DFT results

- Sc4SeS5 [Pm]: optB88-vdW (remark: doubtful: it includes the strain energy of another functional's geometry) energy of mixing from Sc2Se3 and Sc2S3 in the P21/m structure 2.971 meV/atom